First-principles data

Formula  Symmetry  Case  Theory  Result
trigonal In$_2$GaTe$_3$  P-3m1  +1% (0001) biaxial strain  vdW-DF2  density of states within about 0.2 eV of the Fermi level 0.495 states/eV per atom; mean in-plane stress, positive in tension 0.475 GPa
tetragonal HfZrMoIr  P4mm  -  MS-B86bl  density of states within about 0.2 eV of the Fermi level 0.839 states/eV per atom; mean Fermi velocity 3.279 10⁵ m/s
hexagonal CuIn  P6$_3$/mmc  -1.5% strain applied along the [1-100] axis  r2SCAN meta-GGA  density of states within about 0.2 eV of the Fermi level 0.425 states/eV per atom; mean Fermi velocity 10.42 10⁵ m/s; energy relative to the unstrained cell 0.683 meV/atom; uniaxial stress, positive in tension -0.625 GPa
MgBeSbH  P3m1  -  r2SCAN meta-GGA  density of states within about 0.2 eV of the Fermi level 0.110 states/eV per atom
tetragonal CaCrMnP$_2$  I-4m2  +3% biaxial strain in (100), no Poisson relaxation  r2SCAN meta-GGA  density of states within about 0.2 eV of the Fermi level 0.511 states/eV per atom; spin polarisation near the Fermi level -24.45 %; largest spin moment on one atom 2.749 μB
Ti3RuAg4  P4/mmm  on the lattice of Ti3RuPd4  r2SCAN meta-GGA  density of states within about 0.2 eV of the Fermi level 0.608 states/eV per atom; largest spin moment on one atom 0.706 μB
4H-Ag  -  +1.2% strain applied along the [11-20] axis  HISS  density of states within about 0.2 eV of the Fermi level 0.230 states/eV per atom; mean Fermi velocity 15.38 10⁵ m/s; energy relative to the unstrained cell 0.524 meV/atom; uniaxial stress, positive in tension 0.834 GPa
tetragonal MoFe$_2$GaN  P4/mmm  -  DFT-LDA  density of states within about 0.2 eV of the Fermi level 0.730 states/eV per atom; spin polarisation near the Fermi level -22.72 %; largest spin moment on one atom 1.672 μB
orthorhombic Zr$_2$VC$_3$  Immm  -  MS-B86bl  density of states within about 0.2 eV of the Fermi level 0.355 states/eV per atom
hexagonal Zr$_5$AlC$_2$  P-6m2  -  HSE06 hybrid DFT  density of states within about 0.2 eV of the Fermi level 0.301 states/eV per atom
orthorhombic NbZr$_3$C$_4$  Pmmm  at the lattice parameters of NbTi$_3$C$_4$  HSE06 hybrid DFT  density of states within about 0.2 eV of the Fermi level 0.164 states/eV per atom
BaPdSiGe2  I4mm  +1% biaxial strain in the (100) plane  DFT-LDA  density of states within about 0.2 eV of the Fermi level 0.368 states/eV per atom; energy relative to the unstrained cell 1.765 meV/atom; mean in-plane stress, positive in tension 1.418 GPa
hexagonal Sc$_4$InN$_2$S  P-6m2  -  LAK  density of states within about 0.2 eV of the Fermi level 0.434 states/eV per atom
monoclinic Li$_2$Al  C2/m  -  N12  density of states within about 0.2 eV of the Fermi level 0.300 states/eV per atom
tetragonal VIr$_2$Zn  P4/mmm  -2% (001) biaxial strain  r2SCAN meta-GGA  density of states within about 0.2 eV of the Fermi level 0.735 states/eV per atom; mean Fermi velocity 5.127 10⁵ m/s; energy relative to the unstrained cell 9.567 meV/atom; mean in-plane stress, positive in tension -5.394 GPa
tetragonal Pt$_4$Pd$_3$In  I4/mmm  at the lattice parameters of Pt$_4$Pd$_3$Al  DFT-LDA  density of states within about 0.2 eV of the Fermi level 1.213 states/eV per atom
cubic WO$_2$  Fm-3m  -1% (001) biaxial strain  DFT-LDA  density of states within about 0.2 eV of the Fermi level 1.277 states/eV per atom; mean Fermi velocity 2.105 10⁵ m/s; energy relative to the unstrained cell -0.287 meV/atom; mean in-plane stress, positive in tension 0.349 GPa
tetragonal Sc$_3$ZrCu$_2$  P4/mmm  +1.2% (001) biaxial strain  HSE06 hybrid DFT  density of states within about 0.2 eV of the Fermi level 0.764 states/eV per atom; energy relative to the unstrained cell 2.753 meV/atom; mean in-plane stress, positive in tension 1.712 GPa
hexagonal HfZrB$_4$  P6/mmm  -  DFT-LDA  density of states within about 0.2 eV of the Fermi level 0.094 states/eV per atom
β1-Cu$_3$Al  -  -  BLYP  density of states within about 0.2 eV of the Fermi level 0.271 states/eV per atom; mean Fermi velocity 12.04 10⁵ m/s
orthorhombic Y$_4$AsP$_2$Te  Cmmm  at the lattice parameters of Sc$_4$AsP$_2$Te  DFT-LDA  density of states within about 0.2 eV of the Fermi level 0.190 states/eV per atom
Ti2Mo2GeSi  P4mm  -  DFT (PBEsol)  density of states within about 0.2 eV of the Fermi level 0.680 states/eV per atom; Drude plasma energy (mean over directions) 4.311 eV; Drude plasma energy (in the basal plane) 4.843 eV; Drude plasma energy (along c) 2.973 eV; resistivity times mean free path, ρλ (mean over directions) 11.34 10⁻¹⁶ Ω m²; resistivity times mean free path, ρλ (in the basal plane) 9.441 10⁻¹⁶ Ω m²
WVS3Se  P3m1  -  r²SCAN+D3(BJ)  density of states within about 0.2 eV of the Fermi level 0.215 states/eV per atom; spin polarisation near the Fermi level -68.17 %; largest spin moment on one atom 0.939 μB
monoclinic W$_2$TaMo$_3$  P2/m  at the lattice parameters of Ti$_2$TaMo$_3$  HSE06 hybrid DFT  density of states within about 0.2 eV of the Fermi level 0.313 states/eV per atom